Simulation summary

Calculations on yttrium germanide (YGe2) (Cmcm, orthorhombic) with r²SCAN yield a shear modulus G of 50 GPa and an E of 124 GPa. With HSE06, we obtain for RbGe3NbO9 (P-6c2) a formation energy per atom of -2.05 eV per atom.